compound; symmetry; case; method; remark; result; expt.
ZnNi2O4; Fd-3m; -; WC; doubtful: it includes the strain energy of another functional's geometry; ΔH_f -1.10 eV atom⁻¹; -
hcp Zn (0001); P63/mmc; 9.9 Å thin film; GGA-PBE; -; electron work function 4.21 eV; work function = 4.26 eV ((0001) face, photoelectric)